DFT results

compound	space group	case	functional	remark	result
cubic copper (Cu)	Fm-3m, no. 225	substitutional Mo-Cl pair (both on Cu sites), 108-site supercell, 4.56 Å apart, on lattice sites 4.37 Å apart, sharing 2 host neighbours	RPBE on rescaled r²SCAN geometries	the same calculation in r2SCAN missed its lab check on indium's pairs in Cu and Ag	binding energy of the complex (positive if association is favoured) 0.108 eV
1T-ZrS$_{2}$ monolayer, free-standing, with adjacent upper-face and lower-face S vacancies at minimum separation and one Ir atom	-	-	rev-vdW-DF2 on r²SCAN+rVV10 geometries	the same calculation in r2SCAN+rVV10 missed its lab check; the empty opening is metastable	E$_{b}$ at the lowest-energy site, relative to the free atom (positive = bound) 7.84 eV; E$_{TS}$ (through-sheet penetration, free atom = 0) -6.30 eV; energy relative to an adatom on the pristine sheet at its deepest site -2.21 eV; ΔE$_{TS}$ for passing through the sheet (ref. adatom on pristine sheet) -0.67 eV
individual Na atom on a free-standing 1H-WS$_{2}$ membrane with a defect cut from its upper face by removing one W and three S atoms bonded to it	-	-	r²SCAN+rVV10	this method missed its lab check	E$_{b}$ at the lowest-energy site, relative to the free atom (positive = bound) 2.44 eV; E$_{TS}$ (through-sheet penetration, free atom = 0) -0.73 eV; E$_{f}$ at the lowest-energy site (μ_Na = bulk Na) -1.31 eV; E$_{TS}$ for penetration vs. bulk Na 0.40 eV; energy relative to an adatom on the pristine sheet at its deepest site -1.40 eV; ΔE$_{TS}$ for passing through the sheet (ref. adatom on pristine sheet) 0.31 eV
isolated Mn atom on a suspended pristine 1H-NbS$_{2}$ monolayer	-	-	r²SCAN+rVV10 on rev-vdW-DF2 geometries	this method missed its lab check; noisy, as this method makes the sheet falsely magnetic	E$_{b}$ at the lowest-energy site, relative to the free atom (positive = bound) 3.72 eV; E$_{TS}$ (through-sheet penetration, free atom = 0) 0.26 eV